Computed values

compound, space group, theory, mean distance between the boron site and the 5 closest atoms [Å]
Sc2Y3BN6, Cm, r2SCAN, 2.057